DFT results

According to r²SCAN, crystalline InGaZnO₄ (R3m) containing 7.7×10²⁰ cm⁻³ of substitutional B on 6.25% of the Zn positions (Ga and Zn each in their own layers, supercell of neutral dopants, lattice constants from undoped r2SCAN, m dopant site) (remark: not checked against measurements; another form is close in energy, and other methods may prefer it) has a mean radius R_1 of the first coordination shell of B of 1.544 Å, a minimum nearest-neighbor bond length d_min of B of 1.532 Å, a largest first-shell B–neighbor separation of 1.551 Å, a magnitude of the B off-centring from the lattice site of 0.08 Å, a mean bond distance between the atom to be replaced and its first neighbours in the perfect host crystal of 1.987 Å and a ⟨Δa/a⟩ expected on full cell relaxation of -0.235 %.